First-principles data

Compound	System	Method	Remark	Result
the gas-phase dissociative electron attachment e⁻ + SiHMe → SiMe⁻ + H	-	B2GP-PLYP-D3(BJ)//ωB97X-D3(BJ)	not checked against measurements	thermochemical threshold energy at 0 K 2.37 eV
aqueous-phase complex formation equilibrium [Au(H2O)4]³⁺ + CH2N5⁻ ⇄ [Au(CH3N5)(OH)(H2O)2]²⁺ + H2O	ligand, in any protonation state: 5-aminotetrazolate	ωB97M-V/SMD//B3LYP-D4 with 12 explicit outer waters	this method missed its lab check; the method's mean absolute error on like measurements is 1.8 log units	log10 of the binding constant at 25 °C 17.8; standard Gibbs energy of reaction at 25 °C -101.6 kJ/mol
wz-ZnO alloyed with Se at an anion fraction of 2.08%	Zn48O47Se supercell, cell relaxed to zero stress, no domain walls	r²SCAN+rVV10	this method missed its lab check	piezoelectric constant d33 12.5 pm/V; piezoelectric constant d31 -6.2 pm/V; piezoelectric constant d15 -14.3 pm/V; piezoelectric constant d33,f of a clamped film (along c) 6.01 pm/V
amorphous SiO2 with 4.1×10¹⁴ OH/cm²	reaction O-H* + (O)2BCl* → (O)3B* + HCl (later ligand exchange; following O-H* + BCl3 → O-BCl2* + HCl and then O-H* + O-BCl2* → (O)2BCl* + HCl; the grafted B is bonded to two O of the surface), A = 1.45 nm² per surface cell	HSE06-D3(BJ)//r²SCAN+rVV10	not checked against measurements; may be largely strain; one patch of a glass that a learned potential made	reaction energy (to the separated products) 1.54 eV; reaction energy (to the adsorbed products, before desorption) 1.27 eV; desorption energy of the gaseous product 0.26 eV